BaAg2TiS4 (I222), (010) surface, ending in 2 S over BaAg2Ti, from the bulk band edges by r2SCAN -> electron affinity 4.57 eV
(10-10)-oriented AgMgAlF<sub>6</sub> surface (P-31c, no. 163), a half layer of Ag termination above 2 F, from the bulk band edges by HSE06 -> electron affinity 1.89 eV
(010)-oriented Sr<sub>3</sub>CaCu<sub>4</sub>O<sub>8</sub> surface (Pmmm, no. 47), Cu<sub>4</sub>O<sub>4</sub> termination above Sr<sub>3</sub>CaO<sub>4</sub>, from the bulk band edges by r2SCAN -> electron affinity 5.85 eV
BiF5 (I4/m), (210) surface, ending in 2 F (out of BiF5) over BiF3 (out of BiF5) and BiF5, from the bulk band edges by r2SCAN+rVV10 -> electron affinity 8.31 eV